Calculated properties

| compound | symmetry | theory | calculated band gap [eV] |
|---|---|---|---|
| Al8PAs6Sb | R3m | DFT-PBEsol | 0.30 |